Simulation summary

Ba4CuO4 in No. 166 was studied in DFT-r2SCAN, where its ρ equals 5.39 g/cm³, its formation energy ΔE_cp relative to the most competing phases equals 207 meV/atom, its crystal binding energy relative to isolated atoms equals 4.85 eV atom⁻¹ and its total DOS at the Fermi energy equals 0.23 per eV per atom. ZnHfRuO6 in P321 was studied in r2SCAN+rVV10, where its max. atomic moment equals 1.23 μB, its spontaneous magnetization equals 0.23 T, its absolute spin polarisation at the Fermi level equals 100 % and its min(E_non-FM) − E_FM equals 12 meV per magnetic atom. Within DFT-r2SCAN, ZrTiCr2Ge2 in I4mm is found to have an incompressibility of 120 GPa. TaVMn2Sb2 in No. 115 (double counting: fixed, bands: r2scan, kelvin: 600) was studied in r2SCAN+DMFT at 600 K with a fixed double counting, paramagnetic, where its paramagnetic DMFT band gap equals 0.0 eV, its maximum persistent local magnetic moment along one axis in the paramagnetic state (DMFT) equals 1.19 μB and its largest DMFT instantaneous local moment m_inst along the spin quantisation axis equals 2.19 μB.